First-principles data

Compound & Symmetry & System & Method & Remark & Result \\
\hline
MgHgZn3S5 & R3m & - & DFT-PBEsol & doubtful & mean electronic relative permittivity 6.395; mean lattice thermal conductivity at 300 K 3.559 W/(m K); lattice thermal conductivity across the c axis at 300 K 4.776 W/(m K); mean lattice thermal conductivity at 300 K with a single isotope of each element 3.705 W/(m K); long-wavelength refractive index (mean over directions) 2.529 \\
kesterite-type Li₂CuPS₄ & - & - & DFT-PBEsol & - & mean electronic relative permittivity 5.806; long-wavelength refractive index (mean over directions) 2.409; birefringence (extraordinary less ordinary index) 0.150 \\
spinel cadmium indium oxide & Fd3̄m, No. 227 & - & DFT (LDA) & doubtful & mean electronic relative permittivity 5.054; long-wavelength refractive index (mean over directions) 2.248 \\
spinel cadmium aluminum oxide & - & - & PBEsol+D4 & - & mean electronic relative permittivity 3.747; long-wavelength refractive index (mean over directions) 1.936; birefringence (extraordinary less ordinary index) 0.000 \\
rhombohedral CsRbSn₂O₃ & R3̄m, No. 166 & at a pressure of 1.5 GPa & DFT-PBEsol & doubtful & mean electronic relative permittivity 5.336 \\
tetragonal SrPbMo₂O₈ & I4̄, No. 82 & - & DFT-PBEsol & - & mean electronic relative permittivity 4.589; mean lattice thermal conductivity at 300 K 1.598 W/(m K); lattice thermal conductivity across the c axis at 300 K 1.666 W/(m K); lattice thermal conductivity along the c axis at 300 K 1.462 W/(m K); mean lattice thermal conductivity at 300 K with a single isotope of each element 1.603 W/(m K); long-wavelength refractive index (mean over directions) 2.142 \\
monoclinic KRbCdZn₂Se₄ & Cm, No. 8 & same cell size and shape as KRbMgZn₂Se₄ & r2SCAN+D4 & - & mean electronic relative permittivity 5.129; long-wavelength refractive index (mean over directions) 2.265 \\
rhombohedral SrCaBi₂O₆ & R3, No. 146 & - & HLE16 & - & mean electronic relative permittivity 4.240; long-wavelength refractive index (mean over directions) 2.059; birefringence (extraordinary less ordinary index) 0.028 \\